PET-OMat-S (machine-learned potential) gives In$_3$B$_2$P$_4$Sb (R3m) an E$_f$ of 0.10 eV/atom.

HSE06 gives ScZrGe$_2$As$_2$ (P4mm) an E$_f$ of -0.73 eV/atom.

PET-OMat-S (machine-learned potential) predicts that iron diphosphide (I4/mcm) has an E$_f$ of -0.16 eV/atom. In experiments on FeP2 (Pnnm), the formation enthalpy is -42 kcal/mol, or -0.607 eV/atom (298 K).

SCAN+rVV10 predicts that CsK$_4$ClI$_4$ (Immm) (remark: doubtful: it includes the strain energy of another functional's geometry) has an E$_f$ of -1.92 eV/atom.

HSE06 predicts that BaAgAuS2 (Cmme) has an E$_f$ of -1.00 eV/atom.

r2SCAN+D3(BJ)-ATM predicts that MgScSn2 (P4/mmm) has an E$_f$ of -0.43 eV/atom.

PET-MAD-S 1.6+D3(BJ) (machine-learned potential) gives AsSe2S3F (P1) an E$_f$ of -0.42 eV/atom.

PET-OMAD-S (machine-learned potential) gives NbMo (Pm$\bar{3}$m) an E$_f$ of -0.11 eV/atom.

LAK predicts that MgBeSe$_2$ (Cm) (remark: doubtful: it includes the strain energy of another functional's geometry) has an E$_f$ of -1.08 eV/atom.

r2SCAN predicts that V$_6$PtCd (Pm$\bar{3}$) has an E$_f$ of -0.10 eV/atom.

LDA gives Cd2Mg3S3Se2 (R3m) an E$_f$ of -1.09 eV/atom.

HSE06 gives MnTiF6 (Fm-3m) an E$_f$ of -3.39 eV/atom.

r2SCAN+SOC gives BeZnSi$_2$Bi$_4$ (I$\bar{4}$) an E$_f$ of 0.29 eV/atom.

PET-OMat-S (machine-learned potential) gives HfTi$_2$In$_3$ (P$\bar{3}$m1) an E$_f$ of -0.03 eV/atom.

HSE06 predicts that AuCuInGaTe$_4$ (I$\bar{4}$) has an E$_f$ of -0.38 eV/atom.

r2SCAN+rVV10 gives TiPtGe (P6$_3$mc) an E$_f$ of -0.84 eV/atom.

SevenNet-l3i5 (machine-learned potential) gives ScPt$_2$Ni (P4/mmm) an E$_f$ of -0.91 eV/atom.

r2SCAN+D4 gives In$_3$Al$_2$P$_4$As (R3m) an E$_f$ of -0.48 eV/atom.

LDA gives lanthanum orthovanadate (I4$_1$/a) (initial space group I41/a) an E$_f$ of -3.33 eV/atom.

SCAN predicts that MgYPt$_2$Si$_2$ (P$\bar{3}$m1) has an E$_f$ of -1.16 eV/atom.

rMS-RPBEl gives CaYZn (I4mm) an E$_f$ of -0.16 eV/atom.

PBEsol gives La$_6$As$_2$Se$_3$S (C2) an E$_f$ of -1.93 eV/atom.

WC gives ordered Mg$_{0.5}$Cd$_{0.5}$Se (P$\bar{4}$m2) an E$_f$ of -0.89 eV/atom.

AM05 gives La2AuGe (Fm-3m) an E$_f$ of -0.71 eV/atom.